DFT results

TaPaBaS6 (space group P-31c, No. 163)
functional: r²SCAN+rVV10
avg. Bader vol. (Ba): 28.2 Å³
avg. Bader vol. (Pa): 18.7 Å³
avg. Bader vol. (Ta): 12.0 Å³
avg. Bader vol. (S): 32.0 Å³